First-principles data

Task: estimate the CCSD(T)//ωB97X-D3(BJ) result for the gas-phase dissociative ionization e⁻ + CdMe → Cd⁺ + CH3 + 2 e⁻ (remark: not checked against measurements).
Answer: reaction threshold energy from thermochemistry at 0 K 9.31 eV

Q: What does PBE0-D3(BJ)//ωB97X-D3(BJ) give for the gas-phase dissociative electron attachment e⁻ + SnMe2(OH)2 → SnMe(OH)2⁻ + CH3 (remark: not checked against measurements)?
A: The reaction threshold energy from thermochemistry at 0 K is 0.63 eV.